When the reaction Mo(CH2CHCH2)Cp(CO)2* → MoCp(CO)2* + CH2CHCH2* on Mo(110) precovered with 4.6 H per nm² (cell cross-section 1.75 nm^2) is calculated with optB88-vdW//rev-vdW-DF2 (remark: the same calculation in rev-vdW-DF2 missed its lab check on clean surfaces' barriers; only an estimate, as no saddle converged; the clean surface's value is doubtful), the change in transition-state energy from the clean surface, with both energies relative to the gas is 0.08 eV.
We ran RPBE//rev-vdW-DF2 on the reaction H2* → 2 H* on Ru(0001) precovered with 1.3 chd per nm² (1.59 nm² cell, chd: 1,3-cyclohexadiene) (remark: the search may have missed a lower arrangement of the layer; the clean surface's cell may differ in width) and found that its change in transition-state energy from the clean surface, with both energies relative to the gas is 0.12 eV.
When H2* → 2 H* on Zn-precovered Ir(111) (15.5 Zn/nm²) (cell cross-section 1.03 nm^2) is calculated with rev-vdW-DF2 (remark: this method missed its lab check on clean surfaces' barriers; only an estimate, as no saddle converged; the clean surface's value is doubtful; it binds differently on the clean surface), the change in transition-state energy from the clean surface, with both energies relative to the gas is 1.42 eV.
When the reaction AlH3(N(CH3)3)* → AlH3* + N(CH3)3* on Al/Ni-terminated NiAl(110) precovered with 8.5 CO per nm² (cell cross-section 0.94 nm^2) is calculated with r2SCAN+rVV10//rev-vdW-DF2 (remark: the same calculation in rev-vdW-DF2 missed its lab check on clean surfaces' barriers; only an estimate, as no saddle converged; the clean surface's value is doubtful), the change in transition-state energy from the clean surface, with both energies relative to the gas is 1.81 eV.
We ran rev-vdW-DF2 on Rh(CH2CHCH2)3* → Rh(CH2CHCH2)2(CH2CHCH)* + H* on Rh(111) precovered with 5.7 NH/nm² (cell cross-section 1.57 nm^2) (remark: this method missed its lab check on clean surfaces' barriers; the barrier may be too low, as DFT didn't follow the whole path; DFT didn't follow the whole path; it binds differently on the clean surface) and found that its change in transition-state energy from the clean surface, with both energies relative to the gas is 0.87 eV.
We ran rev-vdW-DF2 on the reaction AlH3(N(CH3)3)* → AlH2(N(CH3)3)* + H* on Al-terminated θ-CuAl2(001) precovered with 2.2 acac per nm² (1.83 nm² cell, acac: acetylacetonate) (remark: this method missed its lab check on clean surfaces' barriers; the layer has a lower arrangement that the search missed; the barrier may be too high, as the path starts above the reactants' lowest state; the layer rearranges into a higher form than its reference, and a lower one may exist; the clean surface's cell may differ in width) and found that its change in transition-state energy from the clean surface, with both energies relative to the gas is 0.99 eV.
We ran optB88-vdW//rev-vdW-DF2 on the reaction MoCl5* + Si* → MoCl4* + SiCl* on Si-terminated tetragonal MoSi2(112) precovered with 16.9 Si per nm² (1.24 nm² cell) (remark: the same calculation in rev-vdW-DF2 missed its lab check on clean surfaces' barriers; the layer has a lower arrangement that the search missed; the surface itself rearranges; the layer rearranges into a lower form than its reference) and found that its change in transition-state energy from the clean surface, with both energies relative to the gas is 0.20 eV.